First-principles data

Calculations on Y₃Ag₂HgMg₃ in Amm2 with PET-OMAD-S (machine-learned potential) (remark: without LO-TO splitting) yield a highest Γ-point phonon frequency of 268 1/cm.
Calculations on TaV₂CN₂ in Amm2 (biaxially strained by -2.4% in the (001) plane, cell otherwise fixed) with LDA yield a D(E) averaged from about 0.2 eV below to about 0.2 eV above EF of 0.557 states/eV per atom.